With DFT-r2SCAN, we obtain for BCSc (P6$_{3}$/mmc, No. 194) an atomic volume of 9.0 Å³ per atom. Calculations on N$_{2}$SrTh (R$\bar{3}$m, No. 166) with DFT-r2SCAN yield an atomic volume of 18.3 Å³ per atom.